First-principles data

Si2O3F2 (R-3m), (0001) surface by r²SCAN => ionization potential (IP) 9.0 eV
AlGeBi (Pm) by r²SCAN+rVV10 => mass per unit volume 6.78 g/cc, signed distance to the hull of all other phases (positive above) 64 meV atom⁻¹, cohesive energy per atom 3.39 eV/atom, DOS(E_F) 0.21 per eV per atom
Li3In3Sn5 (R3m) by r²SCAN+rVV10 => magnetic moment 0.0 μB per atom
Zn3BN3 (R32) by r²SCAN => mass per unit volume 5.11 g/cc, cohesive energy per atom 3.57 eV/atom, DOS(E_F) 0.201 per eV per atom
CaAgCoF6 (P212121) by r²SCAN+U => mean atomic volume 14 Å³/atom
TiCu4As2P2 (P3m1) by r²SCAN+rVV10 => mass per unit volume 6.20 g/cc, signed distance to the hull of all other phases (positive above) 27 meV atom⁻¹, cohesive energy per atom 4.16 eV/atom, DOS(E_F) 0.28 per eV per atom
HfTi4Mn2 (R-3m), (11-20) face by r²SCAN => work function 4.3 eV
NaSr5Ti4V2N12 (P4mm) by GGA-PBEsol => magnetic moment 0.0 μB per atom
Nb6Mn6Ge4BSb (P-62m), double counting: fixed, bands: r2scan, kelvin: 600 by r²SCAN+DMFT at 600 K with a fixed double counting => magnetic-ion character at the poorer band edge in DMFT, set to 0 if gapless or if a wide band determines the gap 0.00 %
LiBe3ZnAs3 (R3m), no spin by r²SCAN => mass per unit volume 4.29 g/cc, cohesive energy per atom 3.15 eV/atom
gallium trichloride (R-3c), (11-20) face by r²SCAN (remark: may be polar) => surface energy 0.2 J/m2
Ti2AlN (P63/mmc), (10-12) face by r²SCAN => surface energy 2.2 J/m2
tricobalt tetroxide (Fd-3m) by r²SCAN+U => magnetic moment 0.0 μB per atom
La3InO6 (Cmc21) by r²SCAN => ΔE_f -3.2 eV/atom
MgNi2Bi (R3m) by r²SCAN+rVV10 => calculated band gap E_g 0.0 eV
Co2Pd7Te6 (C2), double counting: fixed, bands: r2scan, kelvin: 600 by r²SCAN+DMFT at 600 K with a fixed double counting => magnetic-ion character at the poorer band edge in DMFT, set to 0 if gapless or if a wide band determines the gap 0.00 %
BiOsO4 (C2/c) by r²SCAN => mass per unit volume 10.13 g/cc, signed distance to the hull of all other phases (positive above) -21 meV atom⁻¹, cohesive energy per atom 4.87 eV/atom
Mn2CoGe (Cm) by r²SCAN => shear modulus μ 53 GPa, Young's modulus (Y) 133 GPa
Rb2PdCr2Te4 (Pm) by r²SCAN+rVV10 => mass per unit volume 5.69 g/cc, signed distance to the hull of all other phases (positive above) 64 meV atom⁻¹, cohesive energy per atom 3.28 eV/atom, DOS(E_F) 0.32 per eV per atom
Y3InN4 (R-3m) by r²SCAN => magnetic moment 0.0 μB per atom
TbInSiO5 (P21/c) by r²SCAN => mass per unit volume 6.43 g/cc, signed distance to the hull of all other phases (positive above) 23 meV atom⁻¹
Ba5TeS4 (R-3m) by derived from the RPA on formation and cohesion (on r²SCAN's orbitals) => RPA heat of formation per unit mass 2.404 kJ/g
ZrB3 (P-62m) by r²SCAN => mass per unit volume 5.54 g/cc, signed distance to the hull of all other phases (positive above) 286 meV atom⁻¹, cohesive energy per atom 6.58 eV/atom, DOS(E_F) 0.32 per eV per atom
LaMoO3 (Pnma), (121) surface by r²SCAN+U => surface energy 1.5 J/m2